RPBE//r²SCAN+rVV10 predicts that the reaction O-Zr(NMe2)2(OH)* + H2O → O-Zr(NMe2)(OH)2* + HNMe2 (co-reactant's ligand exchange; following O-H* + Zr(NMe2)4 → O-Zr(NMe2)3* + HNMe2 and then O-Zr(NMe2)3* + H2O → O-Zr(NMe2)2(OH)* + HNMe2; the grafted Zr is bonded to one O and one OH of the surface) on (101)-oriented alpha-cristobalite SiO2 with a silanol number of 4.9 OH/nm2 (all single silanols) (calculated in a cell of 1.63 square nanometers) (remark: r2SCAN+rVV10 missed its lab check on barriers; a barrierless path may exist; a lower path may exist) has an activation energy from the adsorbed state of 0.40 eV, a relative energy of the TS (separated reactants = 0) of 0.15 eV, a reverse activation energy relative to the adsorbed products of 0.97 eV and an overall E_a (max. rise from any state to a later state, incl. desorption) of 0.40 eV.